InGaSb2 [P3m1]; PET-MAD-S 1.6 (machine-learned potential) (remark: without LO-TO splitting); top zone-centre optical mode 204 cm-1
In2GaP3 [Imm2]; PBEsol (remark: without LO-TO splitting); top zone-centre optical mode 361 cm-1
NaYF4 [R-3m], +1.5% [0001] uniaxial strain; PET-MAD-S 1.6 (machine-learned potential) (remark: without LO-TO splitting); top zone-centre optical mode 448 cm-1
rock-salt HfC [Fm-3m]; PBEsol (remark: without LO-TO splitting); top zone-centre optical mode 450 cm-1
CdZn3S3Te [P3m1]; PET-OMAD-S (machine-learned potential) (remark: without LO-TO splitting); top zone-centre optical mode 331 cm-1
gamma-GaSe, +1.2% biaxial strain parallel to (0001); rev-vdW-DF2 (remark: without LO-TO splitting); top zone-centre optical mode 292 cm-1; vs experimental value: unstrained GaSe (γ, R3m): highest zone-centre phonon 307.4 cm⁻¹ (single crystal, 298 K, A1 mode, Raman scattering)
Cd2Zn2S3Se [P3m1]; r²SCAN+rVV10 (remark: without LO-TO splitting); top zone-centre optical mode 342 cm-1
ReSTe [R3m]; LDA (remark: without LO-TO splitting); top zone-centre optical mode 385 cm-1